First-principles data

YCuC (yttrium copper carbide) in C2/m, No. 12
functional: DFT-r2SCAN
colour parameter L*: 74
a* coordinate in CIELAB color space: 2
yellowness (b*): 2
CIELAB chroma C*: 3